Simulation summary

α-cristobalite SiO2(101) with 4.9 single silanols per nm², band of the O-H stretch of weakly hydrogen-bonded OH bonded to Si (the higher in wavenumber of 2 such; 3 modes per cell) at the reacting site before the step O-H* + Si(nPr)(OMe)3 → O-Si(nPr)(OMe)2* + MeOH, 1.6 nm² cell by r2SCAN+rVV10 -> mean length of the bonds involved in the stretch 0.964 Å, Cartesian interatomic force constant along the bond 48.9 eV/Å², H···O hydrogen bond distance 2.55 Å